Calculated properties

Calculations on Al on the Hf site neighboring W on the Hf site (Al_Hf–W_Hf) in m-hafnium oxide (charge -1, spin 1, about C1 symmetry, nucleus: O with 1 W at 2.14 Å and 3 Hf at 2.15 to 2.26 Å, 2.14 Å from the atom with the most spin) with r²SCAN on HSE06 geometries yield a ¹⁷O quadrupolar coupling constant C_Q of -1.85 MHz and a Voronoi spin population of the atom of 0.069 electrons.